tetragonal P4mm BaTiO3(001) slab between two TiC(001) contacts held at the same potential, 17 cation planes thick, ending in TiO2, rock-salt TiC strained to fit the film, abrupt single-domain model, planes counted from the interface that the polarization points away from by r2SCAN+rVV10 (remark: not checked against measurements; the electrode is strained by up to 8.2%) => layer-resolved out-of-plane cation–anion polar shift (cation layer 7) 0.09 Å, layer-resolved out-of-plane cation–anion polar shift (cation layer 8) 0.07 Å, layer-resolved out-of-plane cation–anion polar shift (cation layer 9) 0.09 Å, layer-resolved out-of-plane cation–anion polar shift (cation layer 10) 0.07 Å, layer-resolved out-of-plane cation–anion polar shift (cation layer 11) 0.09 Å, layer-resolved out-of-plane cation–anion polar shift (cation layer 12) 0.07 Å
short-circuited Pt(001)/PbTiO3(001)/Pt(001) capacitor with a tetragonal P4mm film, 17 cation planes thick, ending in PbO, fcc Pt strained to fit the film, abrupt single-domain model, with Sr in place of all the outermost cations at its top interface, polarized toward the top interface, planes counted from the interface that the polarization points away from by r2SCAN+rVV10 (remark: not checked against measurements) => layer-resolved out-of-plane cation–anion polar shift (cation layer 7) 0.30 Å, layer-resolved out-of-plane cation–anion polar shift (cation layer 8) 0.24 Å, layer-resolved out-of-plane cation–anion polar shift (cation layer 9) 0.30 Å, layer-resolved out-of-plane cation–anion polar shift (cation layer 10) 0.24 Å, layer-resolved out-of-plane cation–anion polar shift (cation layer 11) 0.30 Å, layer-resolved out-of-plane cation–anion polar shift (cation layer 12) 0.24 Å
Mo(110)/w-Al0.67Sc0.33N(0001)/Mo(110) capacitor in short circuit, 10 cation planes thick, ordered alloy with zigzag chains of the rarer cation, bcc Mo strained to fit the film, abrupt single-domain model, planes counted from the interface that the polarization points away from by r2SCAN+rVV10 (remark: not checked against measurements) => layer-resolved out-of-plane cation–anion polar shift (cation layer 7) 0.52 Å, layer-resolved out-of-plane cation–anion polar shift (cation layer 8) 0.52 Å, layer-resolved out-of-plane cation–anion polar shift (cation layer 9) 0.51 Å, layer-resolved out-of-plane cation–anion polar shift (cation layer 10) 0.54 Å
wurtzite-phase Al0.67Sc0.33N(0001) film with top and bottom TiN(001) electrodes shorted together, 8 cation layers, cation-ordered alloy with the minority species in zigzag chains, rocksalt-structured TiN strained into lattice match with the film, sharp-interface monodomain model, layers indexed from the interface at the tail of P by r2SCAN+rVV10 (remark: not checked against measurements; the electrode is strained by up to 5.6%) => layer-resolved out-of-plane cation–anion polar shift (cation layer 7) 0.45 Å, layer-resolved out-of-plane cation–anion polar shift (cation layer 8) 0.45 Å
short-circuited V(001)/BaTiO3(001)/V(001) capacitor with a tetragonal P4mm film, 17 cation planes thick, ending in BaO, bcc V strained to fit the film, abrupt single-domain model, polarity named as it started, planes counted from the interface that the polarization points away from by r2SCAN+rVV10 (remark: not checked against measurements; the electrode is strained by up to 5.9%; the film lost most of its polarization as it relaxed) => layer-resolved out-of-plane cation–anion polar shift (cation layer 7) 0.09 Å, layer-resolved out-of-plane cation–anion polar shift (cation layer 8) 0.07 Å, layer-resolved out-of-plane cation–anion polar shift (cation layer 9) 0.03 Å, layer-resolved out-of-plane cation–anion polar shift (cation layer 10) -0.01 Å, layer-resolved out-of-plane cation–anion polar shift (cation layer 11) -0.05 Å, layer-resolved out-of-plane cation–anion polar shift (cation layer 12) -0.10 Å
short-circuited Al(001)/KNbO3(001)/Al(001) capacitor with a tetragonal P4mm film, 17 cation planes thick, ending in NbO2, fcc Al strained to fit the film, abrupt single-domain model, planes counted from the interface that the polarization points away from by r2SCAN+rVV10 (remark: not checked against measurements) => layer-resolved out-of-plane cation–anion polar shift (cation layer 7) 0.16 Å, layer-resolved out-of-plane cation–anion polar shift (cation layer 8) 0.10 Å, layer-resolved out-of-plane cation–anion polar shift (cation layer 9) 0.15 Å, layer-resolved out-of-plane cation–anion polar shift (cation layer 10) 0.10 Å, layer-resolved out-of-plane cation–anion polar shift (cation layer 11) 0.14 Å, layer-resolved out-of-plane cation–anion polar shift (cation layer 12) 0.08 Å
a shorted capacitor of tetragonal (P4mm) PbZr0.5Ti0.5O3 (001) between IrO2-ended SrIrO3(001) electrodes, 17 cation planes thick, ending in PbO, ordered alloy, cubic perovskite SrIrO3 strained to fit the film, abrupt single-domain model, planes counted from the interface that the polarization points away from by r2SCAN+rVV10 (remark: not checked against measurements) => layer-resolved out-of-plane cation–anion polar shift (cation layer 7) 0.43 Å, layer-resolved out-of-plane cation–anion polar shift (cation layer 8) 0.32 Å, layer-resolved out-of-plane cation–anion polar shift (cation layer 9) 0.42 Å, layer-resolved out-of-plane cation–anion polar shift (cation layer 10) 0.32 Å, layer-resolved out-of-plane cation–anion polar shift (cation layer 11) 0.43 Å, layer-resolved out-of-plane cation–anion polar shift (cation layer 12) 0.32 Å
wurtzite-type GaN(0001) capacitor with Hf-terminated HfN(111) electrodes at zero bias, 8 cation planes thick, rock-salt HfN strained to fit the film, single domain, planes counted from the interface that the polarization points away from by r2SCAN+rVV10 (remark: not checked against measurements; an interface reacted) => layer-resolved out-of-plane cation–anion polar shift (cation layer 7) 0.64 Å, layer-resolved out-of-plane cation–anion polar shift (cation layer 8) -1.91 Å